First-principles data

compound	system	functional	surface energy [J/m2]
tetragonal CuZr2(110)	CuZr2-terminated, with CuZr2 beneath	r2SCAN meta-GGA	1.9